Simulation summary

Formula, Space group, Method, Volume per atom [Å³/atom]
Cu₅S₃, P6₃/mmc, r2SCAN, 17
TiPb₃O₆, Cmc2₁, r2SCAN+rVV10, 15
Ti16Os16Ir16Ga15Ge, Fmm2, r2SCAN, 14
Ta₂Zn₂NF₁₁, Cmmm, HSE06, 16
Na7EuGa6AlGe5O24(BH4)2, P1, r2SCAN, 14
Ba9(AsO5)(AsO4)5, P1, r2SCAN+rVV10, 15
ZrYCaSb₃, Imm2, r2SCAN, 29
Ag23InBAs7S32, P1, r2SCANh, 22